Within LAK on r²SCAN geometries, an O atom (bonded to 1 In and 3 Ga; to 3 Ga without the defect; 2.89 Å from the defect) at an O vacancy holding one H (charge -1; as H on metal; the missing O was bonded to 2 In and 2 Ga; nearest metals Ga at 1.6 Å, In at 2.1 Å, Ga at 2.2 Å, In at 2.8 Å and Zn at 3.4 Å) in amorphous In-Ga-Zn-O (In:Ga:Zn = 3:2:1) (remark: such values missed their lab check; a learned potential made the glass; it may ionize in a larger cell; metals trap two of the electrons, and in HSE06 such forms are almost never as stable as charge +1) is found to have an oxygen-17 quadrupolar coupling C_Q of 4.28 MHz. An O atom (bonded to 3 Ga; 3.53 Å from the defect) at interstitial H (charge +1; as a hydroxyl; nearest metals Ga at 2.4 Å, Zn at 2.5 Å, Zn at 2.5 Å, Zn at 2.7 Å and Zn at 2.7 Å) in amorphous gallium zinc oxide with an atomic Ga:Zn ratio of 1:2 was studied in LAK on r²SCAN geometries (remark: such values missed their lab check; a learned potential made the glass; includes a lasting rearrangement of the glass), where its oxygen-17 quadrupolar coupling C_Q equals 4.89 MHz. Within HSE06 on r²SCAN geometries, an O atom (bonded to 3 Ga; 3.45 Å from the defect) (the higher in coupling of 2 such) at an O vacancy with one H 2.4 Å away (charge -1; as H on metal; the missing O was bonded to 4 Ga; the metals nearest to the vacant site are Ga at 1.2 Å, Ga at 1.5 Å, Ga at 3.2 Å, Ga at 3.4 Å and Ga at 3.4 Å) in Ga2O3 (amorphous) (remark: such values missed their lab check; a learned potential made the glass; metals trap two of the electrons) is found to have an oxygen-17 quadrupolar coupling C_Q of 5.08 MHz. Within r2SCAN, an O atom (bonded to 1 In and 2 Zn at 1.92 to 2.07 Å) in amorphous indium zinc oxide with an atomic In:Zn ratio of 1:1 (quenched structure 7, no defects) (remark: such values missed their lab check; a learned potential made the glass) is found to have an oxygen-17 quadrupolar coupling C_Q of 4.35 MHz and an EFG asymmetry parameter η of 0.38. An O atom (bonded to 2 In and 1 Zn; 3.01 Å from the defect) at an O vacancy with one H 3.0 Å away (charge -1; as H on metal; the missing O was bonded to 1 In and 2 Zn; the metals nearest to the vacant site are In at 1.5 Å, Zn at 1.7 Å, Zn at 2.6 Å, Ga at 3.1 Å and Zn at 3.1 Å) in amorphous In-Ga-Zn-O (In:Ga:Zn = 1:1:4) was studied in r2SCAN (remark: such values missed their lab check; a learned potential made the glass; metals trap two of the electrons, and in HSE06 such forms are almost never as stable as charge +1), where its oxygen-17 quadrupolar coupling C_Q equals 4.97 MHz and its EFG asymmetry parameter η equals 0.60. Within LAK on r²SCAN geometries, an O atom (bonded to 3 In; 3.17 Å from the defect) at an O vacancy holding two H (charge 0; as two H on metals; the missing O was bonded to 4 In; nearest metals In at 2.1 Å, In at 2.2 Å, In at 2.4 Å, In at 2.9 Å and In at 3.9 Å) in In2O3 (amorphous) (remark: such values missed their lab check; a learned potential made the glass) is found to have an oxygen-17 quadrupolar coupling C_Q of 5.15 MHz. An O atom (bonded to 3 In and 1 Ga; 3.28 Å from the defect) at an O vacancy (charge 0; the missing O was bonded to 3 In; nearest metals In at 1.7 Å, In at 2.0 Å, In at 2.2 Å, In at 3.2 Å and In at 3.3 Å) in amorphous indium gallium oxide with an atomic In:Ga ratio of 2:1 was studied in LAK on r²SCAN geometries (remark: such values missed their lab check; a learned potential made the glass), where its oxygen-17 quadrupolar coupling C_Q equals 3.31 MHz. Within HSE06 on r²SCAN geometries, an O atom (bonded to 4 Zn; 3.64 Å from the defect) at interstitial H (charge -1; as H on metal; nearest metals Zn at 1.7 Å, Zn at 1.8 Å, Zn at 2.2 Å, Zn at 2.7 Å and Zn at 2.7 Å) in amorphous indium zinc oxide with an atomic In:Zn ratio of 1:5 (remark: such values missed their lab check; a learned potential made the glass; usually not the lowest form at this charge; the sign means little, as η is near 1) is found to have an oxygen-17 quadrupolar coupling C_Q of 2.27 MHz. An O atom (bonded to 4 Zn; 3.06 Å from the defect) at an O vacancy (charge 0; the missing O was bonded to 2 In and 2 Zn; nearest metals Zn at 1.4 Å, In at 1.8 Å, Zn at 1.9 Å, In at 2.5 Å and In at 3.5 Å) in amorphous In-Ga-Zn oxide (In:Ga:Zn = 2:1:3) was studied in r2SCAN (remark: such values missed their lab check; a learned potential made the glass), where its oxygen-17 quadrupolar coupling C_Q equals 3.02 MHz and its EFG asymmetry parameter η equals 0.64. An O atom (bonded to 2 Ga and 2 Zn; to 1 Ga and 2 Zn without the defect; 3.75 Å from the defect) at an O vacancy holding one H (charge +1; as H on metal; the missing O was bonded to 1 In, 1 Ga and 1 Zn; nearest metals Ga at 2.1 Å, Zn at 2.1 Å, In at 2.7 Å, Ga at 2.7 Å and Zn at 3.1 Å) in amorphous In-Ga-Zn-O (In:Ga:Zn = 1:4:1) was studied in r2SCAN (remark: such values missed their lab check; a learned potential made the glass; the sign means little, as η is near 1), where its oxygen-17 quadrupolar coupling C_Q equals -2.92 MHz and its EFG asymmetry parameter η equals 0.91. An O atom (bonded to 2 Ga and 1 Zn at 1.84 to 1.92 Å) in amorphous gallium zinc oxide with an atomic Ga:Zn ratio of 5:1 (quenched structure 4, no defects) was studied in r2SCAN (remark: such values missed their lab check; a learned potential made the glass), where its oxygen-17 quadrupolar coupling C_Q equals 5.80 MHz and its EFG asymmetry parameter η equals 0.37. An O atom (bonded to 3 Ga; 3.37 Å from the defect) at interstitial H (charge +1; as a hydroxyl; nearest metals Ga at 2.4 Å, Ga at 2.5 Å, Ga at 2.6 Å, Ga at 3.0 Å and Ga at 3.4 Å) in amorphous In-Ga oxide (In:Ga = 1:5) was studied in r2SCAN (remark: such values missed their lab check; a learned potential made the glass), where its oxygen-17 quadrupolar coupling C_Q equals 4.63 MHz and its EFG asymmetry parameter η equals 0.39.